## FePdPt6 (P4/mmm)
r2SCAN-L results
calculated energy gap: 0.00 eV